{"compound": "Al diffusion in bulk Cu", "method": "RPBE", "remark": "the same calculation in r2SCAN missed its lab check", "excess energy of the Al_Cu–V_Cu defect complex over the most favorable Al state there [eV]": 0.99}